formula; symmetry; method; result
orthorhombic YCo2CmO6; Pmc2_1, orthorhombic; r2SCAN+U; electron effective mass m* 1.20 m0
triclinic Ir4Ni5W; P-1, triclinic; r2SCAN; "5d-projected local density of states at the Fermi level per eV per tungsten atom 0.47; 3d-projected local density of states at the Fermi level per eV per nickel atom 0.94; 5d-projected local density of states at the Fermi level per eV per iridium atom 0.95"
monoclinic Cr2CeBa3O9; C2, monoclinic; r2SCAN+U; E_f -2.87 eV atom⁻¹
rhombohedral Rb2PbO6H6; R-3, rhombohedral; HSE06; theoretical energy gap 3.79 eV
tetragonal Ru3Ta2Ti; P4/mmm, tetragonal; r2SCAN; E_f -0.52 eV atom⁻¹
tetragonal Cu2Rb3F7; I4/mmm, tetragonal; r2SCAN; "distance between the nearest copper and fluorine atoms 1.93 angstrom; distance between the nearest rubidium and fluorine atoms 2.83 angstrom"
Hf3Re2Zn; P4/mmm; r2SCAN; "distance between the nearest hafnium and rhenium atoms 2.77 angstrom; distance between the nearest hafnium and zinc atoms 2.89 angstrom"
orthorhombic IrMn3V4; Pmmm, orthorhombic; r2SCAN; "L* 77; CIE a* 2; b* coordinate in CIELAB colour space 1; colour coordinate C* (CIELAB) 2"
orthorhombic Au3La2Si3; Pmmn, orthorhombic; r2SCAN; atomic volume 21.0 Å³ per atom
monoclinic C8H6N6NiZn; C2/c, monoclinic; r2SCAN+rVV10; "C11 56.3 GPa; C12 15.3 GPa; C13 35.4 GPa; C22 16.5 GPa; C23 13.0 GPa; C33 36.1 GPa"
rhombohedral dysprosium formate; R3m, rhombohedral; r2SCAN; "G 39.2 GPa; elastic modulus 103 GPa; Poisson's ratio σ 0.32; crystallographic density Dx 4.05 g/cm^3; inverse volume compressibility 94.1 GPa; universal anisotropy index A^U 0.30"
Y12Zn6Sn; Im-3; r2SCAN; atomic volume 26.6 Å³ per atom
monoclinic SnMnCu2SeS3; Cm, monoclinic; r2SCAN; total magnetic moment per atom 0.00 μB per atom
orthorhombic RhNi2Nb; Pmmn, orthorhombic; r2SCAN; ρλ along the worst axis 26.6 ×10⁻¹⁶ Ω m²
monoclinic Sc2DyK3Te6; C2/m, monoclinic; r2SCAN+rVV10; "hole mass along the a-axis 0.33 m0; mh* along b 0.33 m0; mh* (⊥ ab plane) 2.5 m0"
Mg2Ni2In; Immm; r2SCAN; "ħω_p 5.52 eV; Fermi-surface rms average of vF 6.69 ×10⁵ m/s; ρ0λ product 11.6 ×10⁻¹⁶ Ω m²; minimum plasma energy ħω_p 4.20 eV; maximum Drude plasma frequency 6.56 eV; electrical resistivity times electron mean free path (ρ·λ) for transport along the best axis 8.17 ×10⁻¹⁶ Ω m²"
rhombohedral Sn3EuI8; R-3m, rhombohedral; r2SCAN+rVV10 shifted to the HSE06 gap; "static refractive index n(0) 2.27; high-frequency dielectric constant 5.15; refractive index n (λ = 589 nm) 2.39; long-wavelength Δn 0.065; birefringence value (Δn) at λ = 589 nm 0.091; photon energy at which the direct absorption coefficient reaches 1 μm⁻¹ 2.63 eV"
triclinic C20H17NO; P-1, triclinic; r2SCAN+rVV10; E_f -0.05 eV atom⁻¹
KAcSnBr6; P42nm; r2SCAN+rVV10; "Sn-site Vzz -1.21 ×10²¹ V/m²; (Vxx − Vyy)/Vzz at the Sn site 0.03"
orthorhombic ZnBa2S3; Pnma, orthorhombic; r2SCAN+rVV10; "Pugh's ductility index (B/G) 1.75; longitudinal sound velocity vL 4.38 km s⁻¹; shear wave velocity 2.49 km s⁻¹; average speed of sound 2.77 km s⁻¹; Debye temperature (ΘD) 277 K; minimal lattice thermal conductivity (k_min) 0.59 W/(m·K)"
Ni2Pt6Ga; P42/mnm; r2SCAN; theoretical Eg^SOC 0.00 eV
monoclinic Tl3Cs2Cl5; C2/m, monoclinic; HSE06; theoretical energy gap 3.73 eV
K2CaZr3O8; R3m; r2SCAN; atomic volume 17.2 Å³ per atom
K2CdNiCl6; R-3m; r2SCAN+U+rVV10; "energy above the convex hull 50 meV per atom; crystallographic density Dx 3.05 g/cm^3"